Simulation summary

Formula; Space group; Case; Method; Elastic strain energy [meV atom⁻¹]; Mean in-plane stress (negative in compression) [GPa]
CaSr₂BaO₄; Cmmm; ε_biax = -1.6% in the (001) plane; r2SCAN; 5.087; -3.010
GaLiSSe; I2₁2₁2₁; ε_biax = -1% in the (010) plane; r2SCAN; 0.929; -0.700